DFT results

Task: estimate the DFT-r2SCAN result for monoclinic ZnSbF5 (space group P2_1/c).
Answer: electron density of states mass 0.83 m_e, effective density of conduction states at 300 K 1.9e+19 per cm³, distance to the next conduction band 0.72 eV, hole mass 3.1 m_e, hole density of states mass 4.0 m_e and effective density of valence states at 300 K 2e+20 per cm³